Calculations on TaPd2 (space group Immm) (-1.5% biaxial strain in the (100) plane) with SCAN+rVV10 yield an electronic density of states near the Fermi level (within about 0.2 eV) of 0.530 states/eV per atom, an average electron speed at the Fermi level of 5.355 10⁵ m/s, a strain energy of 6.580 meV/atom and an average in-plane normal stress (+ tensile, − compressive) of -4.237 GPa.
With r²SCAN, we obtain for Au<sub>3</sub>AsTe<sub>4</sub> (space group I-42m) (biaxial ε<sub>∥</sub> = +0.75%, (001) plane) (remark: without LO-TO splitting) a highest Γ-point phonon frequency of 169 1/cm.
With PET-OMat-S+D3(BJ) (machine-learned potential), we obtain for CdIn<sub>2</sub>GeSb<sub>3</sub>As (space group Cm) a bulk modulus B<sub>0</sub> of 45 GPa.
Calculations on Ru2Al3 (space group I4/mmm) with HSEsol yield a computed band-gap energy of 0.00 eV.